[optB88-vdW] ordered Zr₀.₅Ti₀.₅Si (Pmn2₁): DOS within ~0.2 eV of E_F = 0.309 states/eV per atom
[DFT (PBEsol)] TiSi, (010) film, about 8 Å thick: DOS within ~0.2 eV of E_F = 0.844 states/eV per atom
[r2SCAN meta-GGA] CaAg (Cmcm), (001) surface, 4.6 Å film: DOS within ~0.2 eV of E_F = 0.353 states/eV per atom
[DFT (PBEsol)] Lu₂Pd₂Pb (P4/mbm), (100) surface, 7.7 Å film: DOS within ~0.2 eV of E_F = 0.604 states/eV per atom